Simulation summary

Bi2La6AsTe3 (space group P-1, no. 2), Ge-on-Bi substitution (GeBi), 1-in-6 replacement; r2SCAN; substitution energy: 0.17 eV
Mg3Cd3S5Te (space group Cm), P substituting for S (site 3 of 5), 1 in 15; PBEsol; substitution energy: 2.28 eV
Sc2MoAl3 (space group R-3m), Nb substituting for Sc, 1 in 16; PBEsol; substitution energy: 0.70 eV
PtBa6Sb2 (space group P31m, no. 157), P-on-Sb substitution (PSb), 1-in-6 replacement; PBEsol; substitution energy: 0.29 eV
Pd4Sr2P3 (space group I-4m2, no. 119), Cl-on-P substitution (ClP) (4-fold site), 1-in-15 replacement; MACE-MPA-0 (machine-learned potential); substitution energy: 0.40 eV
PtCaSiGe2 (space group I4mm, no. 107), Sc-on-Ca substitution (ScCa), 1-in-5 replacement; PBEsol; substitution energy: 0.76 eV
Ga2MoTi2 (space group P4/mbm, no. 127), Zn-on-Ga substitution (ZnGa), 1-in-12 replacement; r2SCAN; substitution energy: 1.13 eV
Sb2S2Se (space group C2/m, no. 12), Cl-on-S substitution (ClS) (3-fold site), 1-in-12 replacement; LDA (remark: doubtful: it relaxed to a cell whose proportions differ from the given one's by over 8%); substitution energy: -0.15 eV